| Formula | Space group | experimental value | Theory | Remark | Result |
|---|---|---|---|---|---|
| MgNi2AsO6 | P1 | - | r2SCAN+U | - | ω_max 724 cm-1; ωLO,max at Γ 723 cm-1; first moment of the normalized phonon density of states 410 cm-1; Debye temperature θD from the average phonon frequency 787 K; largest phonon DOS gap 0 cm-1; zero-point energy 76.3 meV per atom |
| zinc(II) sulfide | P3m1 | ZnS (phase not stated): Debye temperature 336 K | r²SCAN | - | ω_max 343 cm-1; first moment of the normalized phonon density of states 213 cm-1; Debye temperature θD from the average phonon frequency 409 K; largest phonon DOS gap 64 cm-1; zero-point energy 39.6 meV per atom; constant-volume specific heat capacity at 298 K 0.462 J/g·K |
| Dy2Pd2Cd | P4/mbm | - | r²SCAN | - | ω_max 159 cm-1; first moment of the normalized phonon density of states 92 cm-1; Debye temperature θD from the average phonon frequency 176 K; largest phonon DOS gap 20 cm-1; zero-point energy 17.1 meV per atom; constant-volume specific heat capacity at 298 K 0.188 J/g·K |
| Mg2MnIn3S8 | C2/m | - | r²SCAN | may be too low, without LO-TO splitting | ω_max 384 cm-1 |